First-principles data

Q: What does r2SCAN+U give for NiCo(PO4)2 (P21/m, #11)?
A: The G is 56.3 GPa, the Young's modulus is 133 GPa, the Poisson's ratio ν is 0.18, the theoretical density is 3.95 g/cc, the bulk modulus B is 69.7 GPa and the elastic anisotropy (universal index) is 0.42.

Task: estimate the r²SCAN result for MnAuZn6 (P4/mmm, #123).
Answer: G 33.4 GPa, Young's modulus 90.8 GPa, Poisson's ratio ν 0.36, theoretical density 9.32 g/cc, bulk modulus B 106 GPa and elastic anisotropy (universal index) 2.6

Q: What does r2SCAN+rVV10 give for C12H10BiCl3N2 (P-1, #2)?
A: The G is 9.4 GPa, the Young's modulus is 24.3 GPa, the Poisson's ratio ν is 0.30, the theoretical density is 2.45 g/cc, the bulk modulus B is 13.6 GPa and the elastic anisotropy (universal index) is 17.

Task: estimate the r2SCAN+U result for Sr3FeScO6 (R-3c, #167).
Answer: G 68.2 GPa, Young's modulus 171 GPa, Poisson's ratio ν 0.26, theoretical density 5.07 g/cc, bulk modulus B 117 GPa and elastic anisotropy (universal index) 0.51

Q: What does r²SCAN give for Cu7Ag (R-3m, #166)?
A: The G is 49.5 GPa, the Young's modulus is 134 GPa, the Poisson's ratio ν is 0.35, the theoretical density is 9.33 g/cc, the bulk modulus B is 150 GPa and the elastic anisotropy (universal index) is 1.7.

Task: estimate the r²SCAN result for TaBe2 (Fd-3m, #227).
Answer: G 134 GPa, Young's modulus 319 GPa, Poisson's ratio ν 0.19, theoretical density 9.59 g/cc, bulk modulus B 174 GPa and elastic anisotropy (universal index) 0.02
As measured, it has a density of 9.79 g/cm³ (powder, pycnometry).

Task: estimate the r²SCAN result for Y5Rh4Zn (P4/mmm).
Answer: G 38.1 GPa, Young's modulus 102 GPa, Poisson's ratio ν 0.33, theoretical density 7.48 g/cc, bulk modulus B 102 GPa and elastic anisotropy (universal index) 0.15

Task: estimate the r²SCAN result for Y3PdPt2In3 (P-62m, #189).
Answer: G 38.7 GPa, Young's modulus 103 GPa, Poisson's ratio ν 0.34, theoretical density 9.44 g/cc, bulk modulus B 105 GPa and elastic anisotropy (universal index) 0.61